DFT results

PBEsol (partly with r2SCAN force constants) + T-matrix and Boltzmann transport gives the point defect Pd_Si in 4H-silicon carbide (P63mc) (4H polytype, hexagonal silicon site, q = -1, 3 unpaired spins, without phonon-carrier scattering, defect density 1e20 cm⁻³, orientation-averaged) (remark: the same calculation in r2SCAN missed its lab check on dopants that give free carriers; the defect's scattering is probably a little low; leaves out scattering by the defect's spin or reorientation; from a small supercell, whose images affect the defect strongly) a lattice thermal conductivity κ_L at 300 K including only the force-constant perturbation of the defect of 253 W/m·K.